Simulation summary

Formula, Symmetry, Method, Result
TaV2Mo8, C2/m, DFT-r2SCAN, interband ε2 at 3 eV 23; interband ε2 at 5 eV 18
La2Pd3Zn4Sn, P-4m2, DFT-r2SCAN, interband ε2 at 3 eV 9.4; interband ε2 at 5 eV 5.8
Zr3Rh2CuAl3, P-62m, DFT-r2SCAN, interband ε2 at 3 eV 14; interband ε2 at 5 eV 9.6
LaNiPdSnSb, P4/nmm, DFT-r2SCAN, interband ε2 at 3 eV 11; interband ε2 at 5 eV 7.8
Au3In2Sn, P2_1/m, DFT-r2SCAN, interband ε2 at 3 eV 4.9; interband ε2 at 5 eV 3.5
Zr4Ru3Rh, Pmmm, DFT-r2SCAN, interband ε2 at 0.5 eV 61; interband ε2 at 0.75 eV 41; interband ε2 at 1 eV 29; interband ε2 at 1.25 eV 27; interband ε2 at 1.5 eV 25; interband ε2 at 2 eV 17
La3Pt2Sn4, C2/m, DFT-r2SCAN, interband ε2 at 3 eV 13; interband ε2 at 5 eV 9.0
BaRh2B2, I4/mmm, DFT-r2SCAN, interband ε2 at 3 eV 9.4; interband ε2 at 5 eV 7.0